First-principles data

RhPS [P2$_{1}$3, #198] by r²SCAN+rVV10 → mass of sulfur liberated in step 1 relative to initial sample mass 19.3 %